{"compound": "amorphous Al₂O₃ surface carrying 7.2 × 10¹⁴ OH/cm²", "system": "band of the O-H stretch of hydrogen-bonded OH bonded to two Al (the lower in wavenumber of 2 such; one mode per cell), A_cell = 1.1 nm²", "method": "DFT (PBEsol)", "remark": "such values missed their lab check in r2SCAN+rVV10; one small patch, and a learned potential made the glass", "harmonic wavenumber [cm-1]": 3128}
{"compound": "aluminium nitride (AlN)", "system": "complex formed by a gallium atom occupying an aluminum lattice site and a carbon atom occupying a nitrogen lattice site, charge +1, spin 1, about C1 symmetry, nucleus: Al with 3 N at 1.85 to 1.86 Å and 1 C at 2.09 Å, 2.09 Å from the atom with the most spin", "method": "PBEsol on HSE06 geometries", "quadrupole coupling eQVzz/h of ²⁷Al [MHz]": 11.8, "net spin on the atom (in its Voronoi cell) [electrons]": 0.070}
{"compound": "bimolecular gas-phase exchange WO(CH₃)₃F + Al(CH₃)₃ → WO(CH₃)₄ + Al(CH₃)₂F", "method": "transition-state theory with Eckart tunneling on ωB97M-V//ωB97X-D3(BJ)", "remark": "not checked against measurements; a lower saddle may exist; overstated, as the saddle lies below the reactants", "log10 of the reaction probability per collision (100 °C, high-pressure limit)": -2.6, "log10 of the reaction probability per collision (200 °C, high-pressure limit)": -3.3, "log10 of the reaction probability per collision (300 °C, high-pressure limit)": -3.8, "log10 of the reaction probability per collision (400 °C, high-pressure limit)": -4.0}
{"compound": "monoclinic hafnium dioxide", "space_group": "P2₁/c, #14", "system": "complex formed by a vacant hafnium site and a sulfur atom occupying an oxygen lattice site, charge -1, spin 1/2, on the O site with 3 Hf at a mean 2.08 Å, about C1 symmetry, nucleus: O with 3 Hf at 2.05 to 2.10 Å, 2.76 Å from the atom with the most spin", "method": "hybrid DFT (HSE06)", "remark": "this charge is never the stable one", "net p spin on the atom (in its PAW sphere) [electrons]": 0.008}
{"compound": "low quartz (silicon dioxide)", "system": "complex formed by a potassium interstitial defect and a zirconium atom occupying a silicon lattice site, charge 0, spin 1/2, about C1 symmetry, nucleus: O with 1 Si at 1.58 Å and 1 Zr at 2.00 Å, 2.0 Å from the atom with the most spin", "method": "hybrid DFT (HSE06)", "remark": "this charge is never the stable one", "principal ¹⁷O hyperfine value (smallest in size) [MHz]": -6.54, "principal ¹⁷O hyperfine value (middle in size) [MHz]": -7.63, "principal ¹⁷O hyperfine value (largest in size) [MHz]": -12.5, "core-polarization part of the isotropic ¹⁷O hyperfine coupling [MHz]": 0.27}
{"compound": "rutile germanium oxide", "space_group": "P4₂/mnm, #136", "system": "complex formed by a gallium atom occupying a germanium lattice site and an aluminum atom occupying a germanium lattice site, charge -1, spin 1/2, about Cs symmetry, nucleus: O with 1 Ge at 1.95 Å, 1 Al at 1.98 Å and 1 Ga at 2.05 Å, with the most spin", "method": "hybrid DFT (HSE06)", "principal ¹⁷O hyperfine value (smallest in size) [MHz]": 70.2, "principal ¹⁷O hyperfine value (middle in size) [MHz]": 72.5, "principal ¹⁷O hyperfine value (largest in size) [MHz]": -305, "core-polarization part of the isotropic ¹⁷O hyperfine coupling [MHz]": 107}
{"compound": "C diffusion along the coincidence interface of Mo(110) with bcc Ta(110)", "system": "heterointerface cell of 9:8 surface cells at 19.5°, Ta lattice strained to fit by 1.1% and 1.1%", "method": "RPBE", "remark": "the same calculation in r2SCAN missed its lab check; an idealized interface; an atom of the conductor has entered the other material", "energy of the substitutional C above the most stable state of C there [eV]": 0.84}
{"compound": "free-standing Hf₀.₅Zr₀.₅O₂ slab (parent phase: monoclinic P21/c, orientation: (1̄11), cation layers: 6)", "system": "Hf and Zr in alternate planes, with 2 H2O taken up on each face, doped with 1 Si for Hf per 44 Å² cell, dopants in the second cation layer at the face with the higher vacuum level before doping", "method": "r2SCAN+rVV10", "remark": "not checked against measurements; sensitive to the arrangement of H; the k-mesh can miss a band edge", "ionisation energy (face with the higher vacuum level before doping) [eV]": 5.94, "ionisation energy (face with the lower vacuum level before doping) [eV]": 6.57, "electron affinity (face with the higher vacuum level before doping) [eV]": 1.77, "electron affinity (face with the lower vacuum level before doping) [eV]": 2.40, "theoretical band gap (counting any surface states) [eV]": 4.2}
{"compound": "H/Si(100)-(2×1) with one H at each end of every dimer", "system": "reaction Si-H* + Ta(NtBu)(NEt2)3 → Si-Ta(NtBu)(NEt2)2* + HNEt2 (ligand exchange on a hydrogen-ended surface), lateral cell size 1.18 nm²", "method": "r2SCAN+rVV10", "remark": "not checked against measurements", "adsorption energy before reaction (negative if bound) [eV]": -0.94, "reaction energy (from the separated reactants to the separated products) [eV]": -0.02, "reaction energy (from the separated reactants to the separated products, at the best site found) [eV]": -0.39, "reaction energy (from the separated reactants to the adsorbed products, before desorption) [eV]": -0.49, "desorption energy of the gaseous product [eV]": 0.48}
{"compound": "Ti(OiPr)4 adsorbed on fluorinated rutile TiO2(110), with 5.2 terminal F and 5.2 bridging F per nm²", "system": "coverage 0.65 per nm², reacted: split into TiC9H21O3 (on F) and C3H7O (on Ti), 1 Ti-O bond opened", "method": "r2SCAN+rVV10", "remark": "not checked against measurements; depends on the slab's thickness; the surface is metastable, as it has a lower form; other products may be lower", "reactive adsorption energy from the gas (negative if exothermic) [eV]": -1.80}
{"compound": "ZrO₂(1̄11) (monoclinic, hydroxylated, 4.5 bridging OH/nm²)", "system": "band of the Hf-O stretch of OH bonded to Hf and Zr (mixed with the bend of OH bonded to Hf and Zr; Hf-O stretch of O bonded to Hf and two Zr; one mode per cell) at the reacting site after the step O-H* + HfCl4 → O-HfCl3* + HCl, A_cell = 1.3 nm²", "method": "r2SCAN+rVV10", "remark": "the product may have lower forms; less sure, as it couples to atoms that were held", "share of the named motion in the band [%]": 31}
{"compound": "amorphous oxide with a metal composition of In:Ga:Zn = 2:1:3", "system": "In atom (bonded to 6 O; 2.31 Å from the defect) at an O vacancy with one H 3.7 Å away (charge +1; as H on metal; the missing O was bonded to 3 In and 2 Zn; the metals nearest to the vacant site are Zn at 2.2 Å, In at 2.2 Å, In at 2.3 Å, In at 2.5 Å and Zn at 2.5 Å)", "method": "DFT (r2SCAN)", "remark": "such values missed their lab check, which had only other elements; a learned potential made the glass", "quadrupole coupling C_Q of ¹¹⁵In [MHz]": -129, "field-gradient asymmetry η": 0.40}
{"compound": "NbSi2", "space_group": "P6222", "system": "Be migration by the interstitial mechanism", "method": "DFT (r2SCAN)", "Bader charge of Be (in the lowest state) [e]": 1.31, "magnetic moment of Be (in the lowest state) [μB]": 0, "relaxation volume (in the lowest state) [Å³]": 9.1, "shortest Be-Si distance (in the lowest state) [Å]": 2.05, "shortest Be-Nb distance (in the lowest state) [Å]": 2.62}
{"compound": "adsorbate-free Mo(110)", "system": "O atom (bonded to H and P; one of 2 alike) of intact adsorbed BuPO3H2, coverage 0.65 × 10¹⁴ cm⁻²", "method": "r2SCAN ΔSCF on r2SCAN+rVV10 geometries", "remark": "its lab check passed, but had no case like this", "core-level O 1s binding energy (from the Fermi level, calibrated to one measured line) [eV]": 533.27}
{"compound": "ZnTe (F-43m) with a substitutional indium concentration of 1.1×10²¹ cm⁻³ (6.25% of the zinc sublattice)", "system": "neutral dopants in a periodic supercell, lattice constants fixed at the undoped r2SCAN+rVV10 values, without SOC", "method": "HSE06 on r2SCAN geometries", "remark": "not checked against measurements; its carriers are neither clearly free nor bound", "theoretical mean energy of the majority-spin impurity band in the gap (above the valence band edge) [eV]": 1.89, "theoretical bottom of the majority-spin impurity band in the gap (above the valence band edge) [eV]": 1.55, "theoretical top of the majority-spin impurity band in the gap (above the valence band edge) [eV]": 1.93, "filling of the majority-spin impurity band in the gap [%]": 100, "share on In of the majority-spin impurity band in the gap [%]": 34, "share on In's neighbors of the majority-spin impurity band in the gap [%]": 50}
{"compound": "silyl-transfer reaction ReCl₅ + SiH₄ → Re(SiH₃)Cl₄ + HCl in the gas phase", "method": "transition-state theory with Eckart tunneling on r2SCAN-D4//ωB97X-D3(BJ)", "remark": "not checked against measurements; strong spin-orbit coupling is left out", "log10 of the rate constant in cm³ molecule⁻¹ s⁻¹ (100 °C, high-pressure limit)": -25.1, "log10 of the rate constant in cm³ molecule⁻¹ s⁻¹ (200 °C, high-pressure limit)": -22.4, "log10 of the rate constant in cm³ molecule⁻¹ s⁻¹ (300 °C, high-pressure limit)": -20.6, "log10 of the rate constant in cm³ molecule⁻¹ s⁻¹ (400 °C, high-pressure limit)": -19.3}
{"compound": "O-covered Pd(111) at a coverage of 15.3 O atoms/nm², starting from the clean surface", "system": "A = 0.79 nm² per surface cell", "method": "r2SCAN+rVV10", "remark": "a rebuilt layer, which a real surface needn't reach; its electronic state is in doubt; r2SCAN+rVV10's magnetism here may be an artefact; this method missed its lab check on level shifts", "work function [eV]": 6.57, "change in work function from the unmodified surface [eV]": 1.31}
{"compound": "Si vacancy on the Mo/Si-terminated (103) surface of C11b MoSi₂", "system": "unreconstructed surface", "method": "RPBE + transition-state theory with r2SCAN vibrations", "remark": "the same calculation in r2SCAN missed its lab check on pure metals' adatoms; this ideal face wouldn't be stable in equilibrium", "log10 of the defect's own diffusion coefficient in cm²/s at 300 °C (along [010])": -10.2}
{"compound": "the gas-phase ligand exchange YCp3 + AlCl3 → YCp2Cl + AlCpCl2", "method": "collision theory for hard spheres 5 Å across", "remark": "not checked against measurements; no saddle was found, and the real rate may be far lower; the pair may be trapped as a complex", "log10 of an upper bound on the rate constant in cm³ molecule⁻¹ s⁻¹ (100 °C, high-pressure limit)": -9.6, "log10 of an upper bound on the rate constant in cm³ molecule⁻¹ s⁻¹ (200 °C, high-pressure limit)": -9.6, "log10 of an upper bound on the rate constant in cm³ molecule⁻¹ s⁻¹ (300 °C, high-pressure limit)": -9.5, "log10 of an upper bound on the rate constant in cm³ molecule⁻¹ s⁻¹ (400 °C, high-pressure limit)": -9.5}
{"compound": "Ge(100)-(2×1), with one H on each dimer atom", "system": "band of the symmetric Hf-N stretch of N bonded to two C and Hf (mixed with the rock of CH3 bonded to N; symmetric N-C stretch of CH3 bonded to N; one mode per cell) at the reacting site after the step Ge-H* + Hf(NMe2)4 → Ge-Hf(NMe2)3* + HNMe2, 1.3 nm² cell", "method": "r2SCAN+rVV10", "remark": "the product may have lower forms", "harmonic wavenumber [cm-1]": 541, "harmonic wavenumber with D in place of H [cm-1]": 480}
{"compound": "La₂Si₂O₇ (amorphous)", "system": "one H2 molecule", "method": "PBE0-D3(BJ) on r2SCAN+rVV10 geometries", "remark": "not checked against measurements; a learned potential made the glass", "solution energy at the lowest site (from the free gas, negative if bound, median over 5 cells) [eV]": -0.10}
{"compound": "the aqueous cleavage of the Zr-O bond of Zr(OH)3-OZr(OH)3 (a cluster model of ZrO2) by HF", "system": "6 further explicit waters, etchant at 1 mol/L, a path on which the metal first binds the new group", "method": "PBE0-D3(BJ)/SMD//B3LYP-D4", "remark": "this method missed its lab check; includes the metal's uptake of water; the metal may hold too few waters; forms with a further bridge, which can be much lower, were left out", "Gibbs energy of the reactant complex relative to the separated reactants (25 °C) [kJ/mol]": -79.5, "Gibbs energy of the first transition state relative to the separated reactants (Zr-F forms, 25 °C) [kJ/mol]": -45.9, "Gibbs energy of the first intermediate relative to the separated reactants (with the bond whole and a new group other than water on the metal, 25 °C) [kJ/mol]": -102.4, "Gibbs energy of the second transition state relative to the separated reactants (2 H transfers, 25 °C) [kJ/mol]": -82.7, "Gibbs energy of the second intermediate relative to the separated reactants (with the bond whole and a new group other than water on the metal, 25 °C) [kJ/mol]": -105.0, "Gibbs energy of the third transition state relative to the separated reactants (2 H transfers, 25 °C) [kJ/mol]": -67.8}
{"compound": "amorphous oxide with a metal composition of In:Ga:Zn = 1:2:1", "system": "Ga atom (neighbours O at 1.84, 1.89, 1.94, 2.04 and 2.04 Å; nearest metal Zn at 2.83 Å; 4.02 Å from the defect) at an O vacancy with one H 2.0 Å away (charge 0; as H on metal; the missing O was bonded to 2 Ga and 1 Zn; the metals nearest to the vacant site are Ga at 1.6 Å, Zn at 2.1 Å, Ga at 2.3 Å, Ga at 3.1 Å and Zn at 3.1 Å)", "method": "HSE06 on r2SCAN geometries", "remark": "not checked against measurements; a learned potential made the glass; this method's Ga and In couplings were 30 to 70% too small in two measured radicals; the isotropic part lacks core polarization; this form is never the stable one in HSE06", "isotropic ⁶⁹Ga hyperfine coupling [MHz]": 24.7, "principal ⁶⁹Ga hyperfine value (smallest in size) [MHz]": 22.6, "principal ⁶⁹Ga hyperfine value (middle in size) [MHz]": 23.1, "principal ⁶⁹Ga hyperfine value (largest in size) [MHz]": 28.4}
{"compound": "diffusion of the pair of substitutional Sb and a vacancy on Si sites along the Σ3 (111)[1-10] symmetric tilt grain boundary in fluorite NiSi2", "method": "RPBE", "remark": "not checked against measurements", "segregation energy from the same defect in bulk NiSi2 (negative if bound) [eV]": -0.41}
{"compound": "an adatom of N on free-standing monolayer GaS", "method": "rev-vdW-DF2", "remark": "the same atoms are lower as another defect; not checked against measurements", "binding energy of the free neutral atom to the sheet (positive if bound) [eV]": 1.78}
{"compound": "SiC", "space_group": "P63mc", "system": "N on Si's site at the Si core of the basal 90° Shockley partial, 4H polytype, Burgers vector 1/3⟨1-100⟩, line along ⟨11-20⟩, glide plane (0001), core structure: glide set, with the single-period reconstruction, one defect per 12.3 Å of line", "method": "dielectric-dependent r2SCAN hybrid on r2SCAN geometries", "remark": "the same calculation in r2SCAN missed its lab check in Si; the clean core has a lower form, which was corrected for", "binding energy to the dislocation (positive if they attract, Fermi level at mid-gap, charge 0 at the core and +1 in the bulk) [eV]": 3.54}
{"compound": "Ta diffusion along the Σ13 (31-40)[0001] symmetric tilt grain boundary in hcp Ru", "method": "DFT (r2SCAN)", "remark": "this method missed its lab check", "energy of the substitutional Ta above the most stable state of Ta there [eV]": 0.00, "energy of the pair of substitutional Ta and a vacancy on Ru sites above the most stable state of Ta there [eV]": 1.48, "energy of the Ta interstitial or interstitialcy above the most stable state of Ta there [eV]": 2.12}
{"compound": "the gas-phase dissociative electron attachment e⁻ + CrO2(NMe2)2 → CrO2(NMe2)⁻ + NMe2", "method": "ωB97M-V//ωB97X-D3(BJ)", "remark": "not checked against measurements; the double hybrid and the other functionals disagree", "thermochemical threshold energy at 0 K [eV]": -0.06}
{"compound": "ZnInGaO4", "space_group": "R3m", "system": "K on In's site, ordered model, charge -2", "method": "hybrid DFT (HSE06)", "remark": "its small supercell probably lowers the symmetry", "on-site force constant of K (softest direction) [eV/Å²]": 3.8, "on-site force constant of K (intermediate direction) [eV/Å²]": 9.5, "on-site force constant of K (stiffest direction) [eV/Å²]": 9.5}
{"compound": "Mg monomer at a close-packed step on Ni(100)", "method": "r2SCAN+rVV10", "remark": "this method missed its lab check on barriers", "hopping barrier on the upper terrace [eV]": 0.340, "hopping barrier along the step's foot [eV]": 0.249, "barrier for descending the step by a hop, from its upper edge [eV]": 0.777, "Ehrlich-Schwoebel barrier by a hop (descent saddle less terrace saddle) [eV]": 0.631, "barrier for descending the step by exchange, from its upper edge [eV]": 1.054, "Ehrlich-Schwoebel barrier by exchange (descent saddle less terrace saddle) [eV]": 0.907}
{"compound": "bare Pt(111) substrate", "system": "ordered monolayer of the carboxylic acid C7HF5O2 (R-COOH → RCOO* + ½ H2, R = pentafluorophenyl), 4.28 × 10¹⁴ molecules/cm², 2 per cell", "method": "optB88-vdW on rev-vdW-DF2 geometries", "remark": "not checked against measurements", "reaction energy per molecule (from the uncoated surface and the gas, negative if favourable) [eV]": -1.03}
{"compound": "(0001) face of beta-Si₃N₄ carrying 6.0 NH₂ sites and 6.0 NH sites per nm²", "system": "band of the scissor of NH2 bonded to Hf and Si (3 modes per cell) at the reacting site before the step N-H* + N-HfCl3* → (N)2HfCl2* + HCl (earlier: HfCl4 binds at N-H and loses Cl as HCl), A_cell = 1.5 nm²", "method": "r2SCAN+rVV10", "remark": "such values missed their lab check in r2SCAN+rVV10", "harmonic wavenumber of the band's lowest mode [cm-1]": 1547, "harmonic wavenumber of the band's highest mode [cm-1]": 1571, "harmonic wavenumber (as seen by a field normal to the surface) [cm-1]": 1564, "harmonic wavenumber (as seen by a field parallel to the surface) [cm-1]": 1559}